r2SCAN meta-GGA predicts that MgAl2GeN4 (Pmn21, orthorhombic) has a κL along the highest-κ direction at 300 K (r2SCAN, BTE) of 90.51 W/(m K).